Calculated properties

compound; system; theory; nearest-neighbour distance dNN of Pt (neighbour: O), charge +1 [Å]; off-center displacement of Pt (charge state +1) [Å]; nearest-neighbour distance dNN of Pt (neighbour: O), charge 0 [Å]; off-center displacement of Pt (charge state 0) [Å]
rutile GeO2; substitutional Pt impurity at the Ge site (Pt_{Ge}); DFT-r2SCAN; 1.93; 0.00; 1.97; 0.01